DFT results

1. TaCr2S6 [C2/m]: r²SCAN+rVV10 mean distance from Cr to its 6 nearest neighbours 2.379 Å
2. Ti3V2CrN6 [C2/m]: DFT-r2SCAN mean distance from Cr to its 6 nearest neighbours 2.071 Å, mean distance from V to its 6 nearest neighbours 2.100 Å